According to r2SCAN+rVV10//rev-vdW-DF2, the reaction TaH3(Cp)* → TaH2(Cp)* + H* on N-terminated ε-TaN(10-11) (remark: the same calculation in rev-vdW-DF2 missed its lab check) has an ETS − EIS, with the adsorbed reactant as initial state of 0.66 eV.
At the ωB97M-V//ωB97X-D3(BJ) level, the gas-phase dissociative ionization e⁻ + CF3CHFCF3 → i-C3F7 + H⁺ + 2 e⁻ (parent molecule: 1,1,1,2,3,3,3-heptafluoropropane) shows a thermodynamic threshold energy at 0 K of 17.78 eV.
At the B3LYP-D4/C-PCM level, the first TS of Si-N cleavage (SiCN cluster model Si(CH2SiH3)(OH)2-NHSiH3, etchant HF with H3O⁺, aqueous) (3 further explicit waters, etchant at 1 mol/L, its parts already together, associative path; at this point: Si-F forms) shows a silicon–nitrogen separation along the bond to the leaving group of 1.884 Å, a magnitude of the imaginary wavenumber of 172 cm⁻¹, a Si-F distance (forming bond) of 2.420 Å and an angle between the incoming and leaving groups at the reaction center of 170 degrees.
At the PBEsol ΔSCF on HSE06 geometries level, an O atom (bonded to 3 Al at 1.77 to 2.01 Å; 4.5 Å from the defect's centre; 5.1 Å into the amorphous Al2O3 from the interface at the N face (000-1) of Al0.25Ga0.75N) at an O vacancy (charge +2; 3.2 Å into the amorphous Al2O3 from the interface at the N face (000-1) of Al0.25Ga0.75N) in a stack of Al2O3 on Al0.25Ga0.75N(0001) (remark: atoms' shifts narrowly missed their lab check; one small model of the interface; the glass has partly ordered; includes a wider rearrangement of the stack; atoms move off their sites) shows an O 1s core-level shift (CLS) referenced to the same atom in the defect-free cell of 0.02 eV, an O 1s ΔBE, initial-state part (with defect minus without, same atom) of 0.14 eV and an O 1s chemical shift due to final-state effects, relative to the same atom in the defect-free system of -0.12 eV.